Calculated properties

- Ti2N2O [Cmc21]: LDA average volume per atom 16 Å³ per atom
- ScNbNi2 [Pm], -2.4% uniaxial strain along [100]: PBEsol distance from scandium to the furthest atom in its first coordination sphere 2.657 Å, strain averaged over the two transverse directions 0.785 %